{"compound": "Sb on the Si site at the (131) twin boundary in C54 TiSi₂", "system": "substituting for Si 0.4 Å from the boundary plane, one solute atom per 0.73 nm², with a the shortest axis and c the longest", "method": "DFT-r2SCAN", "remark": "not checked against measurements", "E_seg relative to a substitutional site in bulk TiSi₂ (negative if bound) [eV]": 0.08}
{"compound": "4H-SiC(000-1) with hydrogen surface termination", "system": "reaction SiH3(g) + H* → SiH4(g) (abstraction by a radical) at a surface C atom, 0.98 nm² cell", "method": "transition-state theory on r²SCAN+rVV10", "remark": "this method missed its lab check on barriers", "base-10 logarithm of the forward reaction rate (s⁻¹ per vacant site) for the gaseous reactant at 1 Torr and 1100 °C": 3.4, "base-10 logarithm of the forward reaction rate (s⁻¹ per vacant site) for the gaseous reactant at 1 Torr and 1350 °C": 3.7, "base-10 logarithm of the forward reaction rate (s⁻¹ per vacant site) for the gaseous reactant at 1 Torr and 1600 °C": 4.0}
{"compound": "bare Ru(0001)", "system": "RuO4 adsorbed on a full inhibitor layer of isopropanol (bound by iPrOH → C3H7O* + ½ H2; 3.8 per nm²), less one molecule per cell,, 1.57 nm² cell, gas at 10 Pa", "method": "transition-state theory on r²SCAN+rVV10", "remark": "not checked against measurements; with estimated vibrations", "log10 of the equilibrium fractional coverage by the intact molecule at 250 °C, ignoring reactions": 0.0}
{"compound": "gas-phase reaction Hf(CH3O)(MeCp)2(CH3) + Si(NH2)4 → Hf(MeCp)2(CH3)(NH2) + Si(NH2)3(OCH3)", "system": "second reactant: a molecular model of an amino group; surface modeled: silicon nitride", "method": "transition-state theory with Eckart tunneling on ωB97M-V//ωB97X-D3(BJ)", "remark": "not checked against measurements", "log10 of the high-pressure-limit rate constant (cm³ molecule⁻¹ s⁻¹) at 100 °C": -21.9, "log10 of the high-pressure-limit rate constant (cm³ molecule⁻¹ s⁻¹) at 200 °C": -20.8, "log10 of the high-pressure-limit rate constant (cm³ molecule⁻¹ s⁻¹) at 300 °C": -20.0, "log10 of the high-pressure-limit rate constant (cm³ molecule⁻¹ s⁻¹) at 400 °C": -19.5}